| Formula | Theory | Interfacial work of separation [J/m²] | Shortest nearest-neighbor distance across the interface [Å] | Interface dipole potential step ΔV [eV] |
|---|---|---|---|---|
| corundum-type Cr₂O₃ (011̄2) on top of hexagonal ZnO (101̄0) | r2SCAN+rVV10 | 1.30 | 1.96 | -0.42 |